Calculated properties

crystal; space group; functional; density [g/cm^3]; energy above the lowest-energy combination of other phases [meV/atom]; cohesion energy [eV atom⁻¹]; D(E_F) [per eV per atom]
SrIr₃Al₂; P6/mmm; r2SCAN; 11.28; 105; 5.76; 0.54